orthorhombic Ti5SiSb2 in Cmcm, #63 by the RPA on a reaction (on r²SCAN's orbitals) → exothermicity of H2 uptake (RPA) 0.96 eV per molecule